DFT results

HSE06 gives the S_O–Cuᵢ complex in quartz (SiO₂) (P3₂21) (charge 0, spin 1/2, about C1 symmetry, nucleus: O with 2 Si at 1.61 to 1.66 Å, 2.86 Å from the atom with the most spin) (remark: this charge is never the stable one) an isotropic ¹⁷O hyperfine coupling a of -70.3 MHz, an axial ¹⁷O hyperfine coupling b (A∥ = a + 2b) of -17.5 MHz, a quadrupole coupling eQVzz/h of ¹⁷O of -4.33 MHz, a field-gradient asymmetry η of 0.74, a net spin on the atom (in its Voronoi cell) of 0.109 electrons and a net s spin on the atom (in its PAW sphere) of 0.008 electrons.
HSE06 predicts that O_i in low-density a-InGaZnO₄ (ρ = 4.75 g/cm³) (at a site where it rests at charge 0 as a peroxide ion, with O bonded to Ga at 1.91 Å, Zn at 2.03 Å, and O bonded to Ga at 1.89 Å, Zn at 2.20 Å, Fermi level at the conduction band minimum, against ½O2) (remark: a learned potential made the glass; not checked against measurements, and a related check on crystals missed; one site in one model; a lower form exists) has a formation energy (charge 0) of 1.03 eV.